DFT results

With r2SCAN, we obtain for Nb2Cu3O8 in P-1 a shortest Nb–O bond length of 1.85 Å and a shortest Cu–O bond length of 1.91 Å. With r²SCAN+rVV10, we obtain for hexagonal BN a shortest B–N bond length of 1.44 Å. Calculations on NiCo5S8 in F-43m with r2SCAN yield a shortest Ni–S bond length of 2.19 Å and a shortest Co–S bond length of 2.21 Å. With r2SCAN, we obtain for Gd2SiO5 in P2_1/c a shortest Si–O bond length of 1.60 Å and a shortest Gd–O bond length of 2.28 Å.